Simulation summary

Ne–Co pair (neutral atoms, isolated), b = 0 trajectory on the lowest electronic state found, as a function of relative translational energy by scalar-relativistic ωB97M-V (remark: not checked against measurements) => distance of closest approach at 1 eV 1.935 Å, distance of closest approach at 3 eV 1.593 Å, distance of closest approach at 10 eV 1.304 Å, distance of closest approach at 30 eV 1.075 Å, distance of closest approach at 100 eV 0.820 Å, distance of closest approach at 300 eV 0.594 Å